Calculated properties

CoNiGa8 (space group P4/mmm)
functional: DFT (r2SCAN)
calculated VBM–CBM gap: 0.00 eV

Zn3Ge2As4P2H4 (space group I-42d)
functional: r2SCANh
calculated VBM–CBM gap: 1.94 eV

tetragonal CuGa3P2Se2 (space group P-4m2, #115)
functional: DFT (r2SCAN)
calculated VBM–CBM gap: 0.85 eV

rhombohedral AcCdPO (space group R-3m, #166)
functional: hybrid DFT (HSE06)
calculated VBM–CBM gap: 1.88 eV